Simulation summary

- Fe2Ga3Mn (space group C2/m, no. 12), (1 1 -2) face: r²SCAN surface formation energy 1.23 J/m²